First-principles data

| Crystal | Space group | Theory | Work function [eV] |
|---|---|---|---|
| Ni2Be(110) surface | I4/mmm, #139 | DFT-r2SCAN | 5.03 |